Within HSE, BaLa2O5Zn (I4/mcm, no. 140) is found to have a magnetic moment of 0.00 μB per atom.
1T-HfSe2 was studied in r²SCAN, where its magnetic moment equals 0.00 μB per atom.